| formula | system | functional | remark | result |
|---|---|---|---|---|
| GaF$_3$(01$\bar{1}$2) (5-fold-coordinated site) | ligand transfer F* + BCl3 → Cl* + BFCl2, which hands Cl to a top Ga atom (originally bonded to 5 F; already with 2 Cl in place of as many F), periodic surface cell, 2.01 nm² in area | rev-vdW-DF2//r²SCAN+rVV10 | r2SCAN+rVV10 missed its lab check on barriers; a higher saddle may lie on the way; other bonds change too; the saddle covers only part of the step | reverse barrier (from the adsorbed products) 1.49 eV |
| otherwise clean (10$\bar{1}$0)-oriented AlN surface | reaction NH3(g) + H* → NH2* + H2(g) (exchange with a surface group; the molecule's H atom bonds to the surface group's H atom, and the rest of the molecule stays on the surface) at a surface Al atom, slab model with a 1.23 nm² lateral cell | rev-vdW-DF2//r²SCAN+rVV10 | not checked against measurements; a higher saddle may lie on the way; the barrier may be largely the molecule's release from another site; the saddle covers only a later part of the step; the saddle covers only part of the step; the saddle may be that of another motion | reverse barrier (from the adsorbed products) 0.04 eV |
| SiO$_2$/Si$_{0.5}$Ge$_{0.5}$(001) strained to Si | Si dangling bond (backed by two Si and one Ge, a centre of the Pb family) near the interface, 0.9 Å into the Si0.5Ge0.5 from interface 1, total charge 0, reaction: Si-H + H′2 → Si-H′ + HH′ | r²SCAN+rVV10 | one path at one site in one model; the products have a lower arrangement; the same calculation in HSE06 missed its lab check | reverse barrier 2.38 eV; reaction energy (final less initial state) 0.09 eV |
| silicon dangling bond with back bonds to two oxygen atoms and one silicon atom near the interface of SiO$_2$ with Si$_{0.75}$Ge$_{0.25}$(110) strained to match the silicon lattice | 1.4 Å into the amorphous SiO2 from interface 1, total charge 0, reaction: Si• + NH3 → Si-NH2 + H | r²SCAN | one path at one site in one model; the bonds that change differ from those named; the released atom ends up bonded, not free; only one step of a longer route, starting from an intermediate; not checked against measurements | reverse barrier 0.59 eV |
| otherwise clean GaAs(001)-c(4×4)β | reaction C(CH3)3* → H* + CH2C(CH3)2(g) (β-hydride elimination; the group's β H atom goes to a surface As atom that is two bonds from its site) at the two atoms of one dimer (As-C(CH3)3 and bare As), dimer in the middle position of its block, in-plane cell area 1.28 nm² | rev-vdW-DF2//r²SCAN+rVV10 | not checked against measurements; a higher saddle may lie on the way; other bonds change too; the saddle covers only part of the step | reverse barrier (from the adsorbed products) 0.43 eV |
| Si(100)-(2×1), with one Cl on each dimer atom | etch step F(g) → F (on its neighbour Si), with the surface's Si-Si (the named bond) parted (the first reaction of F• near the Si-Si dimer bond of (*Si)2(*SiCl)SiCl), 1.18 nm² cell | r²SCAN+rVV10 | this method missed its lab check on barriers; a barrierless path may exist; a lower path may exist; another bond may react more easily; its electronic state is in doubt; semilocal DFT tends to lower or remove radicals' barriers; the etchant has already bound at the start; the saddle covers only part of the step; the saddle may be that of another motion | reverse barrier 1.37 eV |
| clean tetragonal SrTiO$_3$(001) with SrO as the outermost layer | etch step PF3(g) → F (on 3 Sr and 1 Ti) + PF2 (on 1 O and 2 Sr), with the surface's Ti-O, Sr-O and Sr-O parted (PF3 breaking its P-F bond), periodic surface cell, 1.21 nm² in area | ωB97M-V//r²SCAN+rVV10 | not checked against measurements; the path starts from an adduct; the saddle covers only a later part of the step; the saddle covers only part of the step; the saddle may be that of another motion | reverse barrier 0.33 eV |
| a Si dangling bond (backed by three Si) near the interface of SiO2 on Si(001) (model 3) | 0.8 Å into the Si from interface 2, total charge 0, reaction: Si• + NH3 → Si-NH2 + H | RPBE | one path at one site in one model; the bonds that change differ from those named; the released atom ends up bonded, not free; the products have a lower arrangement; not checked against measurements | reverse barrier 0.59 eV |